DFT results

[PBEsol+D3(BJ)] Mg6S3SeTe2 (Pmm2, No. 25), neutral S-on-Te antisite defect (S(Te)) (site 2 of 2), supercell size: 24 atoms, reference: pure elements (remark: doubtful: it includes the strain energy of another functional's geometry): defect formation energy = -1.45 eV
[r²SCAN] In5AlP4As2 (P3m1, No. 156), neutral P-on-As antisite defect (P(As)) (next to 4 In), supercell size: 36 atoms, reference: pure elements (remark: doubtful): defect formation energy = -0.03 eV
[PET-OMat-S (machine-learned potential)] theta-aluminum oxide, neutral O vacancy (V(O)) (site 3 of 3), supercell size: 30 atoms, chemical potential limit: Al-rich: defect formation energy = 1.72 eV
[LAK] ZrSi2-type hafnium disilicide, neutral O interstitial defect (O(i)), supercell size: 30 atoms, chemical potential limit: Hf-rich (remark: doubtful: it includes the strain energy of another functional's geometry): defect formation energy = -1.01 eV
[PBE] CaAu5 intermetallic (F-43m, No. 216), neutral Au vacancy (V(Au)) (16-fold site), supercell size: 24 atoms, chemical potential limit: Ca-rich (remark: doubtful: it includes the strain energy of another functional's geometry): defect formation energy = 0.53 eV
[vdW-DF-C09] KLaTi2O6 (Cm), neutral O vacancy (site 2 of 4), 30-atom cell, from the pure elements (remark: doubtful: it includes the strain energy of another functional's geometry): defect formation energy = 5.52 eV
[MACE-MPA-0 (machine-learned potential)] Cd7S5Te2 (R3m, No. 160), neutral Cd vacancy (V(Cd)) (site 2 of 7), supercell size: 42 atoms, reference: pure elements: defect formation energy = 2.23 eV
[PBEsol] GeSi2N4 (Cc), neutral Si-on-Ge antisite, 28-atom cell, from the pure elements: defect formation energy = -2.44 eV
[SevenNet-l3i5 (machine-learned potential)] silica (SiO2) (C2, No. 5), neutral native Si interstitial (Si(i)), supercell size: 24 atoms, chemical potential limit: O-rich: defect formation energy = 11.49 eV
[r²SCAN+D3(BJ)] ordered Sn0.5Ge0.5SSe (C2/m, No. 12), neutral Sn vacancy (V(Sn)), supercell size: 36 atoms, reference: pure elements (remark: doubtful: the cell, or its vacuum, may be too small for this result): defect formation energy = 3.78 eV
[SevenNet-l3i5 (machine-learned potential)] RbZn4As3 (P4/mmm), neutral As interstitial, 32-atom cell, from the pure elements: defect formation energy = 1.21 eV
[TPSS] Sn2GeSiO8 (Cmm2), neutral Sn vacancy (site 1 of 2), 24-atom cell, from the pure elements (remark: doubtful: it includes the strain energy of another functional's geometry): defect formation energy = 10.31 eV
[r²SCAN] cubic sodium molybdate, neutral O vacancy (V(O)), supercell size: 28 atoms, reference: pure elements: defect formation energy = 5.34 eV
[MACE-MPA-0 (machine-learned potential)] LiMg (Amm2), neutral Li vacancy, under -1.5% of biaxial strain in the (10-10) plane, 32-atom cell, Li-rich: defect formation energy = 0.81 eV
[PET-OMat-S (machine-learned potential)] TaMoSe4 (tantalum molybdenum selenide) (P-6m2, No. 187), neutral native Ta interstitial (Ta(i)), supercell size: 24 atoms, reference: pure elements (remark: doubtful: it includes the strain energy of another functional's geometry): defect formation energy = 2.12 eV
[PET-OMAD-S (machine-learned potential)] TiPtSe4 (titanium platinum selenide) (P-3m1, No. 164), neutral Ti vacancy (V(Ti)), supercell size: 36 atoms, reference: pure elements (remark: doubtful: it includes the strain energy of another functional's geometry): defect formation energy = 5.48 eV
[revPBE] GaAlO3 (gallium aluminum oxide) (R3c, No. 161), neutral Al-on-Ga antisite defect (Al(Ga)), supercell size: 40 atoms, reference: pure elements (remark: doubtful: it includes the strain energy of another functional's geometry): defect formation energy = -3.01 eV
[r²SCAN] ordered InGa0.5Al0.5O3 (P-6m2, No. 187), neutral O vacancy (V(O)) (next to 1 Ga and 3 In), supercell size: 30 atoms, reference: pure elements: defect formation energy = 4.92 eV
[revPBE] NbWSe2Te2 (P3m1, No. 156), neutral Nb-on-W antisite defect (Nb(W)), supercell size: 24 atoms, reference: pure elements (remark: doubtful: it includes the strain energy of another functional's geometry): defect formation energy = -1.03 eV
[LDA] CsTlClI (P4mm), neutral I vacancy, 32-atom cell, from the pure elements (remark: doubtful: it includes the strain energy of another functional's geometry): defect formation energy = 3.63 eV
[PET-OMat-S (machine-learned potential)] ordered In0.5Al0.5N (P3m1, No. 156), neutral N vacancy (V(N)) (next to 3 Al and 1 In), supercell size: 36 atoms, reference: pure elements: defect formation energy = 3.03 eV
[PBE] ordered Ba0.5Sr0.5TiO3 (P4mm, No. 99), neutral Li interstitial defect (Li(i)), supercell size: 30 atoms, reference: pure elements: defect formation energy = 0.85 eV
[r²SCAN] rocksalt zirconium nitride, neutral N vacancy (V(N)), supercell size: 32 atoms, chemical potential limit: N-rich (remark: doubtful): defect formation energy = 3.65 eV
[r²SCAN] GeSi14C (P3m1, No. 156), neutral Si vacancy (V(Si)) (site 6 of 14), supercell size: 48 atoms, reference: pure elements (remark: doubtful: it includes the strain energy of another functional's geometry): defect formation energy = 3.91 eV
[SevenNet-0 (machine-learned potential)] Hf4Ni4PbSi3 (P-43m), neutral Pb-on-Ni antisite, 24-atom cell, from the pure elements: defect formation energy = 4.03 eV
[PBEsol] ordered Hf0.25Zr0.75O2 (P-4m2, No. 115), neutral Zr vacancy (V(Zr)) (site 1 of 2), supercell size: 48 atoms, reference: pure elements: defect formation energy = 16.59 eV
[PBE] ordered ZnS0.5Se0.5 (R3m, No. 160), neutral S vacancy (V(S)), supercell size: 28 atoms, reference: pure elements (remark: doubtful: it includes the strain energy of another functional's geometry): defect formation energy = 3.29 eV
[SevenNet-l3i5 (machine-learned potential)] InGaO3 (indium gallium oxide) (R3c, No. 161), neutral Ga-on-In antisite defect (Ga(In)), supercell size: 40 atoms, reference: pure elements: defect formation energy = -0.42 eV
[MS2] HfTiO4 (Pmc21), neutral Ti-on-Hf antisite, 24-atom cell, from the pure elements (remark: doubtful: it includes the strain energy of another functional's geometry): defect formation energy = 0.56 eV
[PBEsol] trirutile-type magnesium tantalate, neutral O vacancy (V(O)) (site 2 of 2), supercell size: 36 atoms, reference: pure elements: defect formation energy = 6.68 eV
[PBEsol] SrMg2Bi2 (P-3m1), neutral Mg-on-Sr antisite, 30-atom cell, from the pure elements: defect formation energy = 2.16 eV
[SCAN] ordered Ge0.75Si0.25O2 (C2/m, No. 12), neutral Ge vacancy (V(Ge)) (site 2 of 2), supercell size: 36 atoms, reference: pure elements (remark: doubtful: it includes the strain energy of another functional's geometry): defect formation energy = 11.86 eV